Al2CoNi2 (space group R-3m, No. 166) was studied in r2SCAN+rVV10, where its net magnetization equals 0.22 Bohr magnetons per atom.

Within hybrid DFT (HSE06), Sb substituting for Zn in Sr2ZnTeO6 (space group C2/m) (1 in 4) (remark: doubtful: it includes the strain energy of another functional's geometry) is found to have a substitutional energy of 3.64 eV.

Within r2SCAN+rVV10, CoGeSiTi (100) (space group Pmn21, No. 31) (7.6 Å film) (remark: doubtful: it includes the strain energy of another functional's geometry) is found to have a surface energy of 1.72 J/m².

Within hybrid DFT (HSE06), Cs2NaO4V (010) (space group P21/m, No. 11) (15.3 Å film) is found to have a calculated lowest direct band-gap energy E_dir of 4.903 eV.

The V(Ta)^{×} defect (16-fold site) in Cr9Ta4 (space group R-3m, No. 166) (52-atom cell, Cr-rich) was studied in r2SCAN+rVV10, where its E_f equals 5.74 eV.

Within DFT (r2SCAN), the V(Se)^{×} defect (site 2 of 2) in ordered BaS0.25Se0.75 (space group R-3m, No. 166) (32-atom cell) (remark: doubtful: the moment doesn't fit the electron count, so bands are partly filled on this k-mesh) is found to have a calculated largest gap near EF of 1.529 eV and a calculated energy gap between occupied and unoccupied states of 0.000 eV.

Within MACE-MPA-0 (machine-learned potential), the V(Nb)^{×} defect in Cr4GaNb (space group F-43m, No. 216) (24-atom cell, from the pure elements) is found to have an E_f of 3.87 eV.

Within PET-OMat-S (machine-learned potential), AsCrPd (010) (space group Pnma, No. 62) (7.5 Å film) is found to have a surface energy of 1.03 J/m².

Within DFT (PBEsol), GeTe4Y5 (space group I4/m, No. 87) is found to have a density of states N(E) averaged over approximately EF ± 0.2 eV of 0.503 states/eV per atom, a Hill shear modulus of 34.88 GPa, a polycrystalline Young's modulus (Hill) of 89.23 GPa, a single-crystal elastic constant C11 of 140.2 GPa, a single-crystal elastic constant C12 of 38.92 GPa and a single-crystal elastic constant C13 of 17.20 GPa.

ScTiSi (space group P4/nmm) was studied in PET-OMAD-S (machine-learned potential), where its V/N equals 17.6 A^3/atom.

AlAu8 (space group C2/m, No. 12) was studied in DFT (PBEsol), where its unit-cell parameter a equals 9.613 angstrom, its b equals 8.791 angstrom, its cell length c equals 3.896 angstrom, its density ρ equals 17.64 g/cc, its average distance from each atom to its closest neighbor equals 2.806 angstrom and its lattice angle β of the conventional cell equals 113.6 degrees.

Within DFT (PBEsol), the (110) surface of FeRh5Ga4 (space group P4/mmm) (6.3 Å film) is found to have a surface energy of 1.70 J/m².